Computed values

Task: estimate the r2SCAN on HSE06 geometries result for F on O's site next to interstitial H in α-quartz SiO2 (P3221) (charge +1, spin 1/2, about C1 symmetry, nucleus: O with 2 Si at 1.61 to 1.62 Å, 2.27 Å from the atom with the most spin) (remark: this charge is never the stable one).
Answer: eQV_zz/h at the ¹⁷O nucleus -5.12 MHz and Voronoi atomic spin population ρ 0.032 electrons

Q: What does r2SCAN on HSE06 geometries give for Fe substituting for Hf (Fe_{Hf}) in monoclinic HfO₂ (charge +1, spin 5/2, about C1 symmetry, nucleus: O with 3 Hf at 2.04 to 2.17 Å, 4.01 Å from the atom with the most spin)?
A: The eQV_zz/h at the ¹⁷O nucleus is 1.22 MHz and the Voronoi atomic spin population ρ is 0.060 electrons.

Q: What does r2SCAN on HSE06 geometries give for a vacancy on the O sublattice (V_{O}) in α-Al₂O₃ (R3̄c) (charge +1, spin 1/2, about C2 symmetry, nucleus: O with 4 Al at 1.86 to 2.00 Å, 1.93 Å from the atom with the most spin, mean of 2 alike)?
A: The eQV_zz/h at the ¹⁷O nucleus is 1.79 MHz and the Voronoi atomic spin population ρ is 0.033 electrons.

Task: estimate the r2SCAN on HSE06 geometries result for Al substituting for Zr (Al_{Zr}) in monoclinic ZrO₂ (P2₁/c) (charge 0, spin 1/2, about C1 symmetry, nucleus: O with 3 Zr at 2.03 to 2.18 Å, 2.98 Å from the atom with the most spin) (remark: a lower, rearranged state exists).
Answer: eQV_zz/h at the ¹⁷O nucleus -0.98 MHz and Voronoi atomic spin population ρ 0.026 electrons

Task: estimate the r2SCAN on HSE06 geometries result for a native O interstitial paired with Al substituting for Zn (Oᵢ–Al_{Zn}) in indium gallium zinc oxide InGaZnO₄ (P2/m) (Ga and Zn ordered in rows, charge 0, spin 1/2, about C1 symmetry, nucleus: O with 1 Al at 1.79 Å, 1 Ga at 1.82 Å and 1 O at 2.05 Å, part of the defect and with the most spin) (remark: this charge is never the stable one).
Answer: eQV_zz/h at the ¹⁷O nucleus -7.99 MHz and Voronoi atomic spin population ρ 0.506 electrons

Q: What does DD-PBE0 on HSE06 geometries give for a vacancy on the O sublattice (V_{O}) in rutile (TiO₂) (charge +1, spin 1/2, about Cs symmetry, nucleus: O with 3 Ti at 1.87 to 2.00 Å, 2.0 Å from the atom with the most spin) (remark: the defect's images may have set the spin's place; its structure isn't quite that of the measured centre; the sign means little, as η is near 1)?
A: The eQV_zz/h at the ¹⁷O nucleus is -1.21 MHz.

Task: estimate the r2SCAN on HSE06 geometries result for N on O's site in wurtzite ZnO (P63mc) (charge +2, spin 1/2, about Cs symmetry, nucleus: O with 4 Zn at 1.96 to 1.99 Å, 3.28 Å from the atom with the most spin, mean of 2 alike) (remark: this charge is never the stable one).
Answer: eQV_zz/h at the ¹⁷O nucleus -0.71 MHz and Voronoi atomic spin population ρ 0.021 electrons

Task: estimate the r2SCAN on HSE06 geometries result for a native O interstitial paired with Al substituting for Ga (Oᵢ–Al_{Ga}) in monoclinic Ga₂O₃ (charge +1, spin 1/2, on the Ga site with 6 O at a mean 2.00 Å, about C1 symmetry, nucleus: O with 1 O at 1.31 Å and 1 Al at 1.91 Å, part of the defect and with the most spin).
Answer: eQV_zz/h at the ¹⁷O nucleus 14.4 MHz and Voronoi atomic spin population ρ 0.482 electrons